First-principles data

isolated neutral Ga–Ge diatomic system, lowest electronic state found
functional: scalar-relativistic r2SCAN
HOMO level at 0.6 Å separation: -2.05 eV
HOMO level at 0.7 Å separation: -2.05 eV
HOMO level at 0.8 Å separation: -7.07 eV
HOMO level at 0.9 Å separation: -6.88 eV
HOMO level at 1 Å separation: -6.48 eV
HOMO level at 1.1 Å separation: -6.41 eV

the reaction CH3CO* → CH3* + CO* on Ni-terminated δ-Ni2Si(100) (axes b < a < c)
functional: rev-vdW-DF2
remark: not checked against measurements
reaction energy relative to isolated adsorbed species, without coadsorbate interactions: -0.44 eV

a-In–Ga–Zn–O with cation ratio In:Ga:Zn = 4:1:1, Zn atom (bonded to 4 O and 1 H; to 4 O without the defect; 2.01 Å from the defect) at interstitial H (charge -1; as H on metal; nearest metals In at 1.9 Å, Zn at 2.0 Å, In at 2.0 Å, Ga at 3.2 Å and In at 3.5 Å)
functional: DFT (r2SCAN)
remark: not checked against measurements; a learned potential made the glass; usually not the lowest form at this charge; without the cell's charged background, about 0.2 eV higher per unit of positive charge; with the core hole its sign may differ
ΔE_B(Zn 1s, initial state) with respect to the pristine-film Zn average: -0.03 eV
initial-state Zn 1s core-level shift (CLS) from the same atom's binding energy in the pristine structure: 0.01 eV

slab model of the orthorhombic Pbcn Hf0.5Zr0.5O2 (100) surface (free-standing, 8 cation layers), indexed on a 4.9 × 5.7 × 5.2 Å cell, Hf and Zr in alternate planes, bare
functional: one-shot HSE06 on r2SCAN+rVV10 orbitals and geometries
remark: this method missed its lab check; the k-mesh can miss a band edge
average bulk-referenced IP of the two surfaces: 8.67 eV